Calculated properties

compound, functional, relative energy (starting structure = 0) [eV]
"Si: silicon with 3 As added and 4 Si removed, in charge state +1, structure 3c6045", PBEsol, -0.68